Computed values

| Compound | Space group | Functional | Result |
|---|---|---|---|
| NaNiCO7S | P2_1 | r2SCAN+U | hole mass along the b-axis 1.2 m_0; hole mass along the a-axis 17 m_0 |
| C15H13NO2 | P-1 | r2SCAN meta-GGA | r2SCAN-calculated gap in the absence of spin-orbit effects 1.62 eV |
| AlIrRuV | F-43m | r2SCAN meta-GGA | first-neighbor distance r(Ru–Al) 2.60 Å; first-neighbor distance r(V–Ir) 2.60 Å; first-neighbor distance r(V–Ru) 2.60 Å |
| MnRbP3O9 | R3 | r2SCAN+U | magnetic moment 0.0 μB/atom |
| ScTlLiBr5 | C2/c | r2SCAN+rVV10 | energy above the convex hull 43 meV atom⁻¹; atomisation energy per atom 3.57 eV/atom; density ρ 4.49 g cm⁻³; heat of formation with spin-orbit effects included -1.591 eV/atom |
| AlZnCaSr | F-43m | r2SCAN meta-GGA | small-sphere absorption in water over the 400–700 nm range 25 μm²/μm³; small-sphere absorption in water over the 700–1350 nm range 9.0 μm²/μm³ |
| Ba3EuI8 | I4/mmm | r2SCAN+rVV10 | depth of the opposite-spin VBM below the overall VBM 2.01 eV; absolute difference between majority- and minority-spin CBM energies 0.15 eV |
| La3GeN | Pm-3m | r2SCAN+rVV10 | first-neighbor distance r(La–N) 2.50 Å; first-neighbor distance r(La–Ge) 3.54 Å |
| CuSr2LiP2 | P-6m2 | r2SCAN meta-GGA | energy above the convex hull 20 meV atom⁻¹; atomisation energy per atom 3.68 eV/atom; density ρ 3.99 g cm⁻³ |
| Ca2Pt2Zn3Ga | Cm | r2SCAN meta-GGA | real relative permittivity (n² − k²) at 633 nm -12; imaginary part of the dielectric function at 633 nm 16 |
| ZnRhLa2 | P2_1/m | r2SCAN meta-GGA | La 5d partial density of states at the Fermi level per eV per La atom 0.84; La 4f partial density of states at the Fermi level per eV per La atom 0.083; Rh 4d partial density of states at the Fermi level per eV per Rh atom 0.20; Zn 3d partial density of states at the Fermi level per eV per Zn atom 0.008 |
| KTlAl2Cl8 | R-3 | r2SCAN+rVV10 shifted to the HSE06 gap | direct absorption onset at α = 1 μm⁻¹ 6.61 eV; calculated absorption onset relative to the band gap 0.06 eV; direct absorption onset at α = 10 μm⁻¹ 6.65 eV; α at 589 nm (direct transitions only) 0.00 per μm; theoretical maximum power conversion efficiency of a 0.5 μm thick solar cell from direct absorption 0.0 % |